Simulation summary

- MgWO4(010) covered by Rh(001): r2SCAN+rVV10 metal–substrate distance 2.09 Å
- AlN(10−10) covered by Zn(0001): r2SCAN+rVV10 metal–substrate distance 2.38 Å